| Compound | System | Method | Remark | Energy change on moving the solute from its most stable bulk Rh site to the most stable segregation site (negative if bound) [eV] |
|---|---|---|---|---|
| Si-decorated Σ5 (210)[001] symmetric tilt GB in face-centred cubic Rh | solute coverage of 1.24 nm⁻² | RPBE | the same calculation in r2SCAN missed its lab check | -0.88 |